{"compound": "Bi2O2Te", "space_group": "I4/mmm", "system": "Rh substituting for Bi, 1 in 10", "method": "DFT-HSE06", "substitution energy E_sub [eV]": 1.14}
{"compound": "YSeF", "space_group": "P4/nmm", "system": "substitutional oxygen impurity at the fluorine site, site fraction 1/16", "method": "DFT-r2SCAN", "unit cell dimension a [Å]": 3.874, "lattice parameter c [Å]": 7.060, "average distance from the impurity site to the 8 nearest atoms [Å]": 2.549, "lattice volume change on a per-atom basis [%]": -0.269}
{"compound": "MnFe₂Ni", "space_group": "P3m1", "system": "(112̄0)-oriented surface, d_slab = 6.1 Å", "method": "r2SCAN+rVV10", "remark": "doubtful: the cells may differ in a second way, such as a distortion that only some of them made, so their differences needn't come from the stated change", "γ_surf [J m-2]": 2.06}
{"compound": "Ba₃Mg₂As₄", "space_group": "C2/m", "system": "substitutional rubidium impurity at the barium site (6-fold site), site fraction 1/12", "method": "DFT-r2SCAN", "unit cell dimension a [Å]": 17.34, "b [Å]": 4.534, "lattice parameter c [Å]": 7.401, "average distance from the impurity site to the 6 nearest atoms [Å]": 3.397, "lattice volume change on a per-atom basis [%]": 0.255}